Within DFT (PBEsol), a neutral lead vacancy (V_Pb) in ordered PbSe₀.₅Te₀.₅ (space group #141) (32-atom host supercell, chemical potentials taken from the elemental phases) (remark: doubtful) is found to have a formation energy of 2.0 eV.
A neutral aluminum vacancy (V_Al) (site 2 of 2) in Y₉Al₃N₂ (space group #164) (28-atom host supercell, chemical potentials taken from the elemental phases) was studied in DFT (LDA) (remark: doubtful: it includes the strain energy of another functional's geometry), where its formation energy equals 3.2 eV.